Within r²SCAN+rVV10, a free-standing (100) film of 8 cation layers cut from anatase (I41/amd) TiO2 (2×1 cell, with 4 H2O taken up on each face per 72 Å² cell) (remark: not checked against measurements; sensitive to the arrangement of H; the k-mesh can miss a band edge) is found to have a two-surface average ionization energy (IE) of 6.72 eV, an electron affinity averaged over both surfaces of 3.88 eV and a theoretical band gap E_g (counting any surface states) of 2.8 eV.

CHCCH(a) → CHC(a) + CH(a) on the rhodium (111) surface was studied in optB88-vdW//rev-vdW-DF2 (remark: not checked against measurements), where its Δ_rE for separately adsorbed species equals 0.05 eV.

Reacted Cl2 (split into 2 × Cl (on Si)) on dimerized Si(100) (2×1) fully covered by OH/H pairs, one per dimer, with the OH groups in line along one side of the row (coverage 0.85 × 10¹⁴ cm⁻²) was studied in r²SCAN on r²SCAN+rVV10 geometries (remark: other products may be lower), where its ΔE_vac (adsorbate-covered minus adsorbate-free surface) equals 0.30 eV.

the gas-phase reaction SiF2 → SiF + F was studied in a collision-limit estimate on CCSD(T)//PBE0-D3(BJ) with Lindemann falloff (remark: not checked against measurements), where its common logarithm of an upper bound to k in s⁻¹ at 300 °C, N2 bath gas at 100 Pa equals -48.0.